formula	space group	case	functional	remark	isotropic HFCC for ¹³C [MHz]	axial component b of the carbon-13 hyperfine tensor (A∥ = a + 2b) [MHz]	site spin magnetisation (Voronoi-cell integration) [electrons]
C	Fd-3m	Al on C's site next to a vacancy of C, charge -2, spin 1/2, about C2h symmetry, nucleus: C with 4 C at 1.53 to 1.55 Å, 2.44 Å from the atom with the most spin, mean of 4 alike	PBEsol on HSE06 geometries	not a gapped ground state in this method	7.16	1.62	0.011
4H-SiC	P63mc	interstitial Mo, 4H polytype, charge +3, spin 3/2, about C3v symmetry, nucleus: C with 4 Si at 1.84 to 1.90 Å, 3.97 Å from the atom with the most spin, mean of 3 alike	PBEsol on HSE06 geometries	the ground state is unsure	4.66	0.94	0.024